With DFT-LDA, we obtain for cubic Pt4SSe3 in #221 (remark: doubtful: it includes the strain energy of another functional's geometry) a PtS–PtSe mixing energy (Fm-3m endmembers as reference) of 25.82 meV per atom.